{"formula": "ZnS", "sg": "P3m1", "case": "(10-10) surface, ending in Zn2S2 over Zn3S3, from the bulk band edges", "xc": "r²SCAN", "E_vac − E_CBM [eV]": 3.78, "experimental value": "ZnS (phase not stated): electron affinity = 3.9 eV (300 K)"}
{"formula": "Na₂Hf(OH)₆", "sg": "R3̄", "case": "(101̄1) surface plane, H-terminated, with O and Na beneath", "xc": "r2SCAN+rVV10", "half the trace of the surface stress tensor (tensile positive) [N/m]": 0.1}